With r2SCAN meta-GGA, we obtain for an O atom (bonded to 1 In and 2 Zn; 1.72 Å from the defect) at interstitial H (charge -1; as a hydroxyl; nearest metals Zn at 2.6 Å, In at 2.8 Å, In at 2.8 Å, Zn at 2.9 Å and Zn at 3.1 Å) in reduced-density amorphous InGaZnO4 (ρ = 4.75 g cm⁻³) (remark: not checked against measurements; a learned potential made the glass; it may ionize in a larger cell; metals trap two of the electrons, and in HSE06 such forms are almost never as stable as charge +1; without the cell's charged background, about 0.2 eV higher per unit of positive charge; with the core hole its sign may differ) an initial-state ΔBE(O 1s) vs. the O mean in the defect-free film of -0.61 eV and a change in the atom's initial-state O 1s binding energy on introducing the defect of 0.01 eV.